vdW-DF2 run on VPdAl₂ (P4/mmm) finished: ΔHf = -0.44 eV/atom
r2SCAN-L run on NiSn2 (Fm-3m) finished: ΔHf = -0.12 eV/atom
HSE06 hybrid DFT run on In₃P₂As (C222) finished: ΔHf = -0.34 eV/atom
r2SCAN meta-GGA run on Mg₄Cu₄As₃P (I4mm) finished: ΔHf = -0.44 eV/atom
r2SCAN+SOC run on Ga₂Al₂P₃Bi (P3m1) (remark: doubtful: it includes the strain energy of another functional's geometry) finished: ΔHf = -0.38 eV/atom
MACE-MPA-0 (machine-learned potential) run on NaHgSbS₄ (I4̄) finished: ΔHf = -0.33 eV/atom
MACE-MPA-0 (machine-learned potential) run on VIrGa (I4mm) finished: ΔHf = -0.42 eV/atom
GGA-PBEsol run on AlAu₃ (Pm3̄m) finished: ΔHf = -0.22 eV/atom
GGA-PBEsol run on CsMg2Cd2As3 (P4mm) finished: ΔHf = -0.44 eV/atom
r2SCAN+D3(BJ)+SOC run on In₃Ga₂P₂Bi₃ (C2) finished: ΔHf = -0.13 eV/atom
r2SCAN+rVV10 run on Cd3S2Se (C2/c) finished: ΔHf = -0.75 eV/atom
SCAN run on HfTi₂Pt₄Bi₄ (I4̄2m) (remark: doubtful: it includes the strain energy of another functional's geometry) finished: ΔHf = -0.74 eV/atom